Calculated properties

Within HSE06, the Sn_Hf-Cu_i associate in monoclinic HfO2 (space group P2_1/c) (charge 0, spin 1/2, about C1 symmetry, nucleus: O with 1 Sn at 2.15 Å and 3 Hf at 2.15 to 2.23 Å, 2.15 Å from the atom with the most spin) (remark: this charge is never the stable one) is found to have a ¹⁷O principal hyperfine coupling constant (smallest in magnitude) of -35.4 MHz, an intermediate-magnitude principal value of the ¹⁷O hyperfine tensor of -35.5 MHz, a largest-magnitude principal value of the ¹⁷O hyperfine tensor of -59.9 MHz and a core-polarization contribution to the ¹⁷O isotropic hyperfine coupling constant of 6.09 MHz.